Calculated properties

At the DFT (r2SCAN) level, LiNa2O9 (Imm2) shows an average distance from Na to its 6 nearest neighbors of 2.400 Å.